DFT results

The initial uptake of tricarbonyl(trimethylenemethane)ruthenium after the inhibitor acetylacetone (enol) (100 Pa; a layer with a one-molecule gap in each cell wherever it stays) on bare Ru(0001) versus β-Si3N4(0001) with 6.0 OH and 6.0 NH per nm² (precursor at 10 Pa) was studied in transition-state theory on rev-vdW-DF2//r2SCAN+rVV10 (no better than guessing on published processes) (remark: this method missed its lab check on sticking probabilities; first steps on ideal surfaces, not a film's selectivity; the slab has a lower form; this approach missed its lab check on selectivity; uptake on Ru(0001) is rough; uptake on hydroxylated Si3N4 may be too low), where its decimal log of the ratio of uptake rates on Ru(0001) and on OH-terminated Si₃N₄ at 150 °C equals 13.9.